Formula	Case	Theory	Remark	Result
atomic S adsorbed on stepped Rh(211)	S areal density 1.4 nm⁻², minimum-energy site	rev-vdW-DF2	-	S height above the topmost atoms of the clean surface 0.49 Å; distance from the sulfur atom to its nearest rhodium neighbor 2.36 Å; S Bader charge -0.30 e
saddle-point configuration for an inward S hop at the Ti(0001) surface	S areal density 1.9 nm⁻², path endpoints: lowest-energy subsurface sites ≤ 2.15 Å and 2.15–4.3 Å deep	rev-vdW-DF2	magnetic, but relaxed without spin	S height above the topmost atoms of the clean surface -2.16 Å; distance from the sulfur atom to its nearest titanium neighbor 2.26 Å; S Bader charge -1.62 e